Formula	Symmetry	Functional	Result
CeHgV2O8	I-4m2	r2SCAN meta-GGA	minimum V–O interatomic distance 1.71 Å; minimum Ce–O interatomic distance 2.28 Å; minimum Hg–O interatomic distance 2.34 Å
TiFeAs	P-62m	r2SCAN meta-GGA	ρλ product along the least favorable axis 54.8 ×10⁻¹⁶ Ω m²